Calculated properties

[DD-PBE0 on HSE06 geometries] wurtzite GaN (space group P63mc), As on N's site next to Mn on Ga's site, charge +1, spin 3/2, about Cs symmetry, nucleus: As with 1 Mn at 2.28 Å and 3 Ga at 2.30 to 2.31 Å, part of the defect, 2.28 Å from the atom with the most spin (remark: the isotropic part lacks core polarization): ⁷⁵As isotropic hyperfine coupling constant a_iso = -30.0 MHz, ⁷⁵As dipolar hyperfine coupling A_dip (A∥ = A_iso + 2A_dip) = -22.9 MHz
[DD-PBE0 on HSE06 geometries] zinc-blende gallium arsenide, point defect Ag(Ga), charge -1, spin 1/2, about C1 symmetry, nucleus: As with 4 Ga at 2.45 to 2.47 Å, 3.95 Å from the atom with the most spin (remark: sensitive to the k-mesh; the isotropic part lacks core polarization): ⁷⁵As isotropic hyperfine coupling constant a_iso = 16.4 MHz, ⁷⁵As dipolar hyperfine coupling A_dip (A∥ = A_iso + 2A_dip) = 14.9 MHz